DFT results

According to RPBE on rescaled r2SCAN geometries, a freestanding 0.74 nm (111) film of nickel monoaluminide (NiAl) [Pm-3m, #221] (9 atomic planes, Al termination on each side, ordered H adsorption on the top surface at 7.1 atoms nm⁻²) (remark: not checked against measurements) has an E<sub>ads</sub> per H atom (vs. ½ H<sub>2</sub>, negative = exothermic, ZPE excluded) of -0.22 eV.